Simulation summary

According to GGA-PBEsol, the (001) surface of Np (Pnma) (8.3 Å film) has a work function of 2.89 eV.